DFT results

Crystal; Space group; Case; Functional; Remark; Result
Si(001)–HfO2 interface; -; "O atom (bonded to 3 Hf at 2.08 to 2.13 Å; 6.5 Å into the amorphous HfO2 from the interface) in a stack"; PBEsol ΔSCF on HSE06 geometries; "atoms' shifts narrowly missed their lab check; one small model of the interface"; "O 1s BE shift (reference: mean peak position inside the amorphous HfO2 film) 0.09 eV; initial-state contribution to the O 1s core-level shift relative to the mean line inside the amorphous HfO2 0.10 eV; final-state term of ΔEB(O 1s) relative to the mean line inside the a-HfO2 -0.01 eV"
alpha-cristobalite SiO2 (101) surface carrying 4.9 × 10¹⁴ single silanols/cm²; -; "band of the bend of OH bonded to Hf and Si (the lower in wavenumber of 2 such; one mode per cell) at the reacting site before the step Hf-O-H* + ZrCl4 → Hf-O-ZrCl3* + HCl (earlier: HfCl4 binds at O-H and loses Cl as HCl, then H2O replaces the grafted group's Cl with OH, releasing HCl (three times)), 1.6 nm² cell"; DFT (PBEsol); "not checked against measurements; less sure, as it couples to atoms that were held; rough, from few k-points"; infrared intensity per cell, sum of the two in-plane polarizations 140 km/mol
Dy-doped wurtzite AlN with Dy on 33.3% of cation sites; -; stress-free, one quasi-random Al32Dy16N48 cell, lowest unconstrained path found for polarization reversal in 48 formula units; DFT-LDA; not checked against measurements; polarization switching barrier 37.6 meV per formula unit
α-Nb2C; #62; r2SCAN structure, axes b < c < a; DFT (PBEsol); -; specific Sharvin conductance, (111) plane 0.200 ×10¹⁵ S/m²
amorphous InGaZnO4 of low density (5.53 g/cm³); -; "Ga atom (bonded to 5 O; 2.92 Å from the defect) at interstitial H (charge -1; as H on metal; nearest metals Zn at 1.7 Å, Ga at 1.8 Å, Zn at 2.2 Å, Ga at 2.9 Å and Ga at 3.1 Å)"; r2SCAN meta-GGA; "not checked against measurements; a learned potential made the glass; usually not the lowest form at this charge; without the cell's charged background, about 0.2 eV higher per unit of positive charge; with the core hole its sign may differ"; "initial-state contribution to the Ga 1s binding energy shift from the average over Ga atoms in the defect-free film -0.32 eV; ΔEB(Ga 1s, initial state) with respect to the same site in the defect-free cell -0.17 eV"
bond scission of adsorbed CH3N(C)CH2CNCH2 that gives CH3N(C)CH2CNCH* and H* on cobalt (0001); -; -; optB88-vdW//rev-vdW-DF2; not checked against measurements; reaction energy for separately adsorbed reactants and products 0.08 eV
bare Mo(110); -; "reaction MoO2Cl2 → MoO2Cl2* (between the inhibitors) at a full inhibitor layer of trimethoxy(propyl)silane (bound by Si(nPr)(OMe)3 → SiC5H13O2* + CH2O* + ½ H2; 2.0 per nm²), 1.54 nm² cell"; r2SCAN+rVV10; "not checked against measurements; the adsorbed precursor is ionized, so this holds only at about one per cell; the top may be a constrained point on the way into the layer"; ETS − EIS, with the adsorbed state as initial state (IS) 0.04 eV
4H-SiC; P63mc; interstitial C, net spin 1 μB at charge +1 and 2 μB at charge 0; DD-r2SCAN; "the spin is unsure; such values missed their lab check"; "luminescence band width at 0 K for capture of an electron by the defect with charge +1 0.46 eV; emission linewidth at 0 K for hole capture by the 0 charge state 0.44 eV"
Cu; #225; Ag_Cu-N_i pair, 108-site supercell, 2.20 Å apart, sharing 4 host neighbours, N beside 5 Cu; r2SCAN meta-GGA; -; minimum N-Cu distance 1.85 Å
gaseous MoO2I; -; name: iododioxomolybdenum; CCSD(T)//ωB97X-D3(BJ); not checked against measurements; "IP_vert 9.05 eV; adiabatic ionization potential 8.91 eV; adiabatic electron affinity (AEA) 2.60 eV"
isolated neutral Mn–Cu atom pair; -; lowest electronic state found, classical scattering by the repulsive part of the potential, Cu striking Mn at rest, by laboratory energy; scalar-relativistic r2SCAN; not checked against measurements; "nuclear stopping cross-section Sn(E) at E = 216 eV 350 eV Å²; nuclear stopping cross-section Sn(E) at E = 647 eV 638 eV Å²; nuclear stopping cross-section Sn(E) at E = 2157 eV 1130 eV Å²; nuclear stopping cross-section Sn(E) at E = 6470 eV 1800 eV Å²"
hydroxylated monoclinic HfO2(-111), with 2.3 terminal OH and 2.3 bridging OH per nm²; -; Si atom (bonded to N and 3 C) of intact adsorbed SiMe3(NMe2), coverage 0.76 per nm²; PBEsol ΔSCF on r2SCAN+rVV10 geometries; not checked against measurements; Si 2p3/2 core-level shift relative to Si bonded to N and 3 C in gas-phase SiMe3(NMe2) 0.01 eV
gas-phase reaction AlEtCl2 → AlHCl2 + C2H4; -; -; PBE0-D3(BJ); -; "imaginary frequency of the transition state (absolute value) 662 cm^-1; d(C-H) of the breaking bond in the transition state 1.737 Å; d(Al-C) of the breaking bond in the transition state 2.094 Å; forming Al-H bond length in the transition state 1.653 Å"
amorphous phase of In-Ga-Zn-O with 5:1:6 cation stoichiometry; -; O atom (neighbours Zn at 1.98 Å (which has 4 O), In at 2.10 Å (6 O), In at 2.15 Å (6 O), In at 2.28 Å (6 O)), defect-free, quenched sample 3; r2SCAN meta-GGA; "not checked against measurements; a learned potential made the glass"; initial-state contribution to the O 1s binding energy shift from the average over O atoms in the defect-free film -0.15 eV
gas-phase ion-pair formation e⁻ + TiEt → Ti⁺ + C2H5⁻ + e⁻; -; -; PBE0-D3(BJ)//ωB97X-D3(BJ); not checked against measurements; thermodynamic threshold (T = 0 K) 9.01 eV
bare TiSi2 (C54) (001); -; "MoCl5 adsorbed on a full inhibitor layer of butanal (bound by butanal → C4H7O* + H*; 3.8 per nm²), less one molecule per cell,, 1.57 nm² cell, gas at 10 Pa"; transition-state theory on optB88-vdW//r2SCAN+rVV10; "not checked against measurements; a better pose may have been missed; the slab has a lower form; with estimated vibrations"; log10 of the equilibrium fractional coverage by the intact molecule at 400 °C, ignoring reactions -1.3
amorphous phase of In-Ga-Zn-O with 3:2:1 cation stoichiometry; -; "interstitial H (charge -1; with two electrons trapped on metals)"; r2SCAN meta-GGA; "not checked against measurements; a learned potential made the glass; without the cell's charged background, about 0.2 eV higher per unit of positive charge; with the core hole its sign may differ; some sites may ionize in a larger cell; some sites include a lasting rearrangement of the glass; most sites are probably less stable than at charge +1"; "O 1s core-level shift ΔEB in the initial-state approximation, averaged over O within 4 Å of the defect excluding hydroxyl groups and referenced to those atoms without the defect (mean value for 8 sites) -0.07 eV; initial-state O 1s binding energy shift (averaged over non-hydroxyl O within 4 Å of the defect, relative to the same atoms in the defect-free structure, minimum of 8 sites) -0.16 eV; initial-state O 1s binding energy shift (averaged over non-hydroxyl O within 4 Å of the defect, relative to the same atoms in the defect-free structure, maximum of 8 sites) 0.10 eV"
bare (0001)-oriented ruthenium surface; -; Ta atom (bonded to 5 N, and to 2 Ru of the surface) of intact adsorbed Ta(NMe2)5, coverage 0.99 per nm²; r2SCAN ΔSCF on r2SCAN+rVV10 geometries; "not checked against measurements; at best metastable, as a reacted form is lower; less sure for a transition metal in a compound"; "core-level Ta 4f7/2 binding-energy shift (relative to Ta bonded to 5 N in gaseous Ta(NMe2)5, after adding the adsorbate-free surface's work function) -0.04 eV; initial-state part of the Ta 4f7/2 shift (relative to Ta bonded to 5 N in gaseous Ta(NMe2)5, after adding the adsorbate-free surface's work function) 2.41 eV; final-state (screening) part of the Ta 4f7/2 shift (relative to Ta bonded to 5 N in gaseous Ta(NMe2)5, after adding the adsorbate-free surface's work function) -2.45 eV"
heavily Ti-doped In2O3 (Ia-3) with 3.12% substitution on the In sublattice (9.5×10²⁰ cm⁻³); -; periodic array of neutral dopants, site beside 6 O, at the undoped r2SCAN lattice, site symmetry 2, no spin-orbit coupling; LAK on r2SCAN geometries; "not checked against measurements; another form is close in energy, and other methods may prefer it"; EF − EC 1.120 eV
the reaction Ni(CO)4* → Ni(CO)3* + CO* on Al/Ni-terminated NiAl(110) precovered with 5.3 CH3 per nm²; -; 0.94 nm² cell; r2SCAN+rVV10//rev-vdW-DF2; "the same calculation in rev-vdW-DF2 missed its lab check on clean surfaces' barriers; counts from the reactant's rearranged layer; the top may be too high, as its layer is in a higher form than the reactant's; any barrier to entering the layer is left out; the top lies below the separated reactants or products"; ETS − E(gas-phase reactant) -0.53 eV
gas-phase DEA reaction LuOCl + e⁻ → LuCl + O⁻; -; -; PBE0-D3(BJ)//ωB97X-D3(BJ); not checked against measurements; thermodynamic threshold (T = 0 K) 4.18 eV
isolated neutral Ga–Nb atom pair; -; lowest electronic state found, head-on collision, by centre-of-mass energy; scalar-relativistic CCSD(T); "not checked against measurements; less sure, as one determinant describes the pair poorly"; "internuclear separation at closest approach for E = 1 eV 1.953 Å; internuclear separation at closest approach for E = 3 eV 1.823 Å; internuclear separation at closest approach for E = 10 eV 1.604 Å"
ScAl; Pm-3m; interstitial Al; DFT (PBEsol); not checked against measurements; defect formation energy (effective), E_f^eff, for the on-stoichiometry crystal at 300 °C 3.22 eV
product complex of the gas-phase protolysis Ir(acac)(CO)2 + HI → IrI(CO)2 + Hacac; -; "singlet; Hacac: acetylacetone (enol), acac: acetylacetonate"; ωB97M-V//ωB97X-D3(BJ); not checked against measurements; H − H(separated reactants) at 298 K -65.8 kJ/mol